Calculated properties

bare tungsten(110), reaction SiH3(NiPr2) → SiH2(NiPr2)* + H* (SiH3(NiPr2) = (diisopropylamino)silane) at a full inhibitor layer of butanethiol (bound by BuSH → C4H9S* + ½ H2; 6.1 per nm²), less one molecule per cell,, supercell area of 1.48 nm²
functional: r2SCAN+rVV10
remark: the reference layer relaxed to a lower form
Bader charge of the reacting W atom at the transition state: 0.14 e
Bader charge of the reacting Si atom at the transition state: 1.94 e
Bader charge of the reacting H atom at the transition state: -0.40 e